Simulation summary

Calculations on the initial uptake of bis(cyclopentadienyl)dimethylhafnium with no inhibitor on clean Cu(111) vs. amorphous SiO2 with 4.1 OH/nm² (10 Pa precursor partial pressure) with transition-state theory on rev-vdW-DF2//r2SCAN+rVV10 (no better than guessing on published processes) (remark: this method missed its lab check on sticking probabilities; first steps on ideal surfaces, not a film's selectivity; one patch of a glass that a learned potential made; the limits are for a further step that takes 1 s or no time; the slab has a lower form; this approach missed its lab check on selectivity; uptake on Cu(111) may be too high) yield a lower bound on log10(r_uptake on Cu(111) / r_uptake on SiO2) at 150 °C of -12.9, a lower bound on log10(r_uptake on Cu(111) / r_uptake on SiO2) at 250 °C of -11.8, a lower bound on log10(r_uptake on Cu(111) / r_uptake on SiO2) at 350 °C of -10.4, a maximum log10 ratio of uptake rates, Cu(111) over SiO2, at 150 °C (upper bound) of -7.3, a maximum log10 ratio of uptake rates, Cu(111) over SiO2, at 250 °C (upper bound) of -7.0 and a maximum log10 ratio of uptake rates, Cu(111) over SiO2, at 350 °C (upper bound) of -6.4.